Calculated properties

## monoclinic CaMgTl2I6 [Pm]
LDA results
formation enthalpy: -1.3 eV per atom

## β-WB [Cmcm]
PET-MAD-S 1.6 (machine-learned potential) results
formation enthalpy: -0.4 eV per atom
lab value: WB (tetragonal, I41/amd): formation enthalpy = -71.1 kJ/mol (298 K)